Simulation summary

Crystal & Symmetry & Case & Theory & Remark & Result \\
\hline
low-cristobalite SiO$_{2}$(101) carrying 4.9 single silanol (≡Si–OH) sites per nm² & - & etch step (*O)3Ti(OH) + HF(g) → (*O)3TiF + H2O(g) (HF replacing OH; Ti in place of the reacting Si atom), 1.63 nm² surface cell & HSE06-D3(BJ)//r2SCAN+rVV10 with a CCSD(T) cluster correction & not checked against measurements & energy of the separated products relative to the separated reactants -0.36 eV; ΔE (separated reactants → adsorbed products) -1.05 eV; desorption energy E$_{des}$ of the volatile product 0.69 eV \\
Pt(acac)2 adsorbed on bare Cu(111) & - & coverage 0.67 per nm², intact & r2SCAN+rVV10 & - & deformation energy of the substrate 0.03 eV; E$_{def}$(adsorbate) 0.16 eV; interaction energy between the deformed adsorbate and the deformed surface -2.26 eV; change in nonlocal dispersion energy on adsorption -1.15 eV \\
amorphous In-Zn oxide (In:Zn = 1:1) & - & O atom (neighbours Zn at 2.08 Å (which has 4 O), In at 2.11 Å (5 O), In at 2.23 Å (6 O), In at 2.25 Å (5 O)), defect-free, quenched sample 2 & r2SCAN ΔSCF & not checked against measurements; a learned potential made the glass & O 1s binding energy relative to the average for oxygen in the defect-free film 0.36 eV \\
electron-impact cracking of PO$_{2}$ gas to PO⁺ + O + 2e⁻ & - & - & PBE0-D3(BJ)//ωB97X-D3(BJ) & not checked against measurements & 0 K thermochemical limit for the reaction 13.75 eV \\
the first transition state in the aqueous cleavage of the Ge-Ge bond of Ge(GeH3)3-GeH3 (a cluster model of germanium) by OH⁻ & - & 3 further explicit waters, etchant at 1 mol/L, direct path with no adduct; at this point: Ge-O forms, Ge-Ge breaks and H transfer & B3LYP-D4/C-PCM & - & internuclear distance of the scissile Ge–Ge bond to the leaving group 2.762 Å; imaginary frequency magnitude 62 cm-1; bond-forming Ge–O distance 2.106 Å; ∠(forming bond, bond to LG) 177 ° \\
a-TiO$_{2}$ & - & reaction Ti-O + HF → Ti-F + H-O of one molecule with one Ti-O bond, pre-reaction complex at one 1.78 Å bond chosen for a low-energy transition state, attacked Ti bonded to 5 O, leaving O bonded to 2 Ti, Ti–O–Ti angle 131° & r2SCAN+rVV10 & a learned potential made the glass; other bonds change too & Bader atomic charge Q of the attacked titanium centre 2.30 e; QTAIM charge of the leaving O atom -1.13 e; Bader charge of the fluorine from the molecule -0.80 e; Bader charge of the transferred hydrogen 0.75 e \\
Li (lithium) & Im$\bar{3}$m, #229 & DFT-r2SCAN optimised crystal structure & r2SCAN + Boltzmann transport with a constant mean free path & not checked against measurements & [ρ(B) − ρ(0)]/ρ(0) (orbital, B ⊥ J, mean of three axes, Bλ = 100 T nm) 0.002 %; [ρ(B) − ρ(0)]/ρ(0) (orbital, B ⊥ J, mean of three axes, Bλ = 1000 T nm) 0.11 %; orbital magnetoresistance with field parallel to current (average of three axes, B times mean free path = 100 T nm) 0.001 %; orbital magnetoresistance with field parallel to current (average of three axes, B times mean free path = 1000 T nm) 0.090 % \\
Sr$_{2}$Pb$_{3}$ & P4/mbm, #127 & DFT-r2SCAN optimised crystal structure & DFT (PBEsol) & - & G/A (ballistic) across (001) 0.276 ×10¹⁵ S/m²; G/A (ballistic) across (100) 0.339 ×10¹⁵ S/m²; G/A (ballistic) across (110) 0.321 ×10¹⁵ S/m²; G/A (ballistic) across (101) 0.347 ×10¹⁵ S/m²; G/A (ballistic) across (111) 0.355 ×10¹⁵ S/m² \\
aqueous conversion of [Al(C4H3O6)(H2O)3] (octahedral, singlet, ligand bound by 1 alcohol O and 2 carboxyl O, protonated at alcohol O) to [Al(C4H4O6)(OH)(H2O)2] (octahedral, singlet, ligand bound by 1 alcohol OH and 2 carboxyl O, protonated at alcohol O and coordinated alcohol O) & - & balanced by liquid water; ligand, in any protonation state: L-tartrate & ωB97M-V/SMD//B3LYP-D4 with 12 explicit outer waters and a learned potential's vibrations & not checked against measurements; unsure by about 10 kJ/mol & ΔG° at 25 °C 23.0 kJ/mol \\
InGaZnO4 & P2/m & vacancy of In next to interstitial H, with its cations ordered, in its lowest form at each charge & HSEsol & not checked against measurements & E(-1/-2) - E$_{VBM}$ 1.16 eV; shift per unit pressure of the (-1/-2) defect level measured from the valence band edge, E$_{T}$ − E$_{V}$ -5 meV/GPa; pressure dependence of the (-1/-2) level depth below E$_{C}$, d(E$_{C}$ − E$_{T}$)/dP 27 meV/GPa \\
AlMe2Cl adsorbed on W(110), with half a layer of O in threefold hollows (2×1) & - & coverage 0.88 per nm², reacted: split into AlCH3Cl (on O) and CH3 (on W), 1 Al-C bond opened & rev-vdW-DF2 & not checked against measurements; counts from the monomer, though the vapour can be largely dimers; other products may be lower & reactive adsorption energy from the gas (negative if exothermic) -2.07 eV \\
Rh(111) surface under thermal ALD of Rh with [RhCl(CO)$_{2}$]2, O$_{2}$ and NH$_{3}$ supplied in turn & - & doses: 10 Pa for 2 s then 100 Pa for 10 s then 100 Pa for 10 s, with 5 s purges & a mean-field microkinetic model on rev-vdW-DF2 (worse than guessing on published processes) & this model missed its lab check; depends on steps whose barriers are unknown; the model has no sink for the precursor's carbon, so any that stays limits growth; by-products leave only because the model's crowding weakens their binding; unlimited, CVD-like growth from an endless supply of gas & net GPC (Rh, 300 °C) 11 atoms/nm²; net GPC (Rh, 400 °C) 280 atoms/nm² \\
Si(CH$_{3}$)(OC(CF$_{3}$)(CHC(CF$_{3}$)(O)))(ads) on Ir(111) & - & - & rev-vdW-DF2 & - & longest carbon-carbon bond length in the adsorbate 1.56 Å; longest carbon-fluorine bond length in the adsorbate 1.37 Å \\
Ru(0001) (clean surface) & - & reaction [C2H3O2]* + Ti(NMe2)4 → NMe2* + [C2H3O2]Ti(NMe2)3* (Ti(NMe2)4 = tetrakis(dimethylamido)titanium) at a full inhibitor layer of acetic acid (bound by AcOH → C2H3O2* + ½ H2; 7.6 per nm²), less one molecule per cell,, 1.57 nm² supercell & rev-vdW-DF2//r2SCAN+rVV10 & not checked against measurements; a chelated product may be lower; a product has no bond to the surface, and might desorb & reaction energy before product desorption, relative to the separated reactants 0.59 eV \\
SiBrCl$_{2}$* dissociation to SiBrCl* and Cl* on C54-phase TiSi$_{2}$(131) with mixed Si/Ti termination (indexed with a < b < c) & - & - & r2SCAN+rVV10//rev-vdW-DF2 & the same calculation in rev-vdW-DF2 missed its lab check & E$_{TS}$ − E$_{IS}$, with the adsorbed reactant as initial state 0.22 eV \\
NHN* dissociation to N$_{2}$* + H* at the (110) surface of molybdenum & - & - & rev-vdW-DF2 & this method missed its lab check & E$_{TS}$ − E$_{IS}$, with the adsorbed reactant as initial state 1.16 eV \\
gas-phase dissociative ionization e⁻ + HfF4(PMe3) → HfF4 + PMe3⁺ + 2 e⁻ & - & - & PBE0-D3(BJ)//ωB97X-D3(BJ) & not checked against measurements & 0 K thermochemical limit for the reaction 8.52 eV \\
bare tetragonal W2N(001), of the β-Mo2N type & - & reaction aniline → NHPh* + H* (by N-H scission, on the surface's metal atoms), cell footprint 1.46 nm², gas pressure set to 10 Pa & transition-state theory on rev-vdW-DF2//r2SCAN+rVV10 & this method missed its lab check on sticking probabilities; assumes that the H is carried off; its electronic state is in doubt; the slab has a lower form; with estimated vibrations & log10 of the net turnover frequency in s⁻¹ at 150 °C, neglecting competing reactions 3.0; log10 of the net turnover frequency in s⁻¹ at 250 °C, neglecting competing reactions 4.2; log10 of the net turnover frequency in s⁻¹ at 350 °C, neglecting competing reactions 4.3; log10 of the net turnover frequency in s⁻¹ at 450 °C, neglecting competing reactions 4.3 \\
BN & F-43m & S on N's site, charge +1, no free-carrier scattering, 1e20 defects/cm³ & HSE06 (partly with r2SCAN force constants) + T-matrix and Boltzmann transport & the same calculation in r2SCAN missed its lab check on dopants that give free carriers & κ$_{lat}$ at 300 K with the defects modeled as pure mass disorder 582 W/m·K \\
aqueous cleavage of the Ge-O bond of GeH3-OH by H2O2 (keeping its O-O bond) & - & 3 additional explicit H₂O, etchant at 1 mol L⁻¹, associative reaction path & ωB97M-V/C-PCM//B3LYP-D4 & this method missed its lab check & free energy of the pre-reaction complex with respect to the isolated reactants at 25 °C 19.4 kJ/mol; ΔG‡(TS1) relative to separated reactants (Ge–O formation + 4 H transfers, 25 °C) 94.6 kJ/mol; Gibbs free energy change for forming the intermediate adduct from the separated reactants at 25 °C 21.2 kJ/mol; Gibbs free energy of the product complex relative to the separated reactants at 25 °C 24.3 kJ/mol \\
H_i at the a-SiO$_{2}$/a-InGaZnO$_{4}$ interface (model no. 2) & - & site in a-SiO$_{2}$ at 0.4 Å from interface no. 2, bound to 1 O in the +1 state and to 1 Zn in the -1 state & HSE06 hybrid DFT & one site in one model; one charge is only metastable; its depth differs with its charge; this method missed its lab check; includes rebonding & ΔQ (+1/-1) 15.0 amu^½ Å \\
RhSi (rhodium silicide) & Pnma, #62 & cobalt-for-rhodium substitution & DFT (PBEsol) & not checked against measurements; it's magnetic in only some functionals & ΔE$_{f}$ relative to the most stable Co site (Rh-rich limit set by E$_{f}$ = 0 for a native defect) 1.04 eV; ΔE$_{f}$ relative to the most stable Co site (Si-rich limit set by E$_{f}$ = 0 for a native defect) 0.00 eV; relative formation energy of Co (most stable site = 0) at chemical potentials midway between the two limits 0.00 eV \\
fluorinated α-Al2O3(0001), with 15.3 bridging F per nm² & - & etch step *AlF3 + HF(g) → *AlF3-F + H (on 1 O) (HF splitting its H-F bond), 1.37 nm² surface cell & r2SCAN+rVV10 & - & Al-F distance at the transition state (a bond that the reaction forms) 1.83 Å; fluorine–hydrogen separation in the transition state for the bond that breaks 1.31 Å; lower limit on the imaginary-mode frequency ν$_{i}$ at the saddle point 1069 cm-1 \\
amorphous In-Ga-Zn-O (In:Ga:Zn = 5:1:3) & - & O atom (bonded to 2 In, 1 Ga and 1 Zn at 1.85 to 2.37 Å), undefected host, quenched structure no. 1 & r2SCAN with semicore states & such values missed their lab check; a learned potential made the glass; the sign means little, as η is near 1 & ¹⁷O QCC (C_Q) -1.11 MHz \\